Simulation summary

crystal; symmetry; functional; result
PbBrCl3; P-1; a fit to the RPA's screening (on r2SCAN's bands); screening parameter 1.20 Å⁻¹
tetragonal Na₂SbO(PO₄); P4/nmm; r²SCAN; "density 3.63 g/cm3; energy of cohesion 4.56 eV per atom"